Formula  Space group  System  Functional  Result
V3Cr  Immm  -  DFT-HSE06  V/N 12.5 Å3/atom
Al$_3$InP$_4$  R3m, #160  -  TASK  computed E$_{gap}$ 2.03 eV
Sn$_6$AuNi$_5$  R$\bar{3}$, #148  -0.75% biaxial strain parallel to (0001)  PBEsol+DMFT  max. long-lived d moment (PM state) 0.069 μ_B; max. instantaneous d moment 0.973 μ_B; effective mass enhancement 1.204
In$_2$HgTeSe$_3$  Cm, #8  -  HSE12  electron band mass 0.13 m₀